LDA run on MgAlB4 in Immm finished: density of states within about 0.4 eV of the Fermi level = 0.139 states/eV per atom
LDA (VWN) run on trichromium silicide (Cr3Si) in Pm-3n, Nb-for-Cr substitution, 16.7% Nb finished: density of states within about 0.4 eV of the Fermi level = 0.658 states/eV per atom